Calculated properties

Formula; Space group; Method; Result
monoclinic Li2MgPt2O6; C2/m; r²SCAN shifted to the HSE06 gap; "onset of direct absorption at 1 per μm 4.04 eV; calculated onset above band gap 0.29 eV; onset of direct absorption at 10 per μm 4.23 eV; direct absorption at 589 nm 0.00 per μm; efficiency of an ideal solar cell 0.5 μm thick by direct absorption 0.0 %"
cubic ZrNi4Sb; F-43m; r2SCAN; calculated band gap with spin-orbit coupling 0.00 eV
tetragonal SrY3Mg4; P4/mmm; r2SCAN; net moment 0.04 μB per atom
rhombohedral Na6InF12; R-3; r2SCAN; volume 13.9 Å³ per atom